First-principles data

DFT (PBEsol) gives Fe2Ga (space group P-3m1) a calculated band gap E_g of 0.00 eV.